Computed values

Formula	Case	Method	Remark	Result
Si₀.₅Ge₀.₅(100) with OH on each dimer's Si and H on its Ge, on alternate sides of the row	reaction Mo(CO)6 → Mo(CO)5* + CO, surface cell area 1.22 nm²	optB88-vdW//r²SCAN+rVV10	not checked against measurements; one random arrangement of the alloy	reaction energy (from the separated reactants to the adsorbed products) 0.03 eV; reaction energy (from the separated reactants to the separated products) 0.30 eV; desorption energy of the gaseous product 0.27 eV
bare TiN(100)	reaction Hf(MeCp)2Me2 → C14H19Hf* + H* (by C-H scission, with the H going to the surface's N; Hf(MeCp)2Me2 = dimethylbis(methylcyclopentadienyl)hafnium), 1.78 nm² cell	r²SCAN+rVV10	this method missed its lab check on barriers	activation barrier (from the adsorbed state) 1.13 eV; transition-state energy (relative to the separated reactants) -0.09 eV